cesium lithium chromate (CsLiCrO₄) in F4̄3m, #216 (-3% (111) biaxial strain) was studied in PET-MAD-S 1.6 (machine-learned potential), where its lowest zone-centre optic mode frequency (negative when imaginary) equals -82.92 cm⁻¹.
Within DFT-LDA, a two-dimensional structure of Mo₃S₄Se₂ (-0.5% equibiaxial in-plane strain) is found to have a lowest zone-centre optic mode frequency (negative when imaginary) of 115.1 cm⁻¹.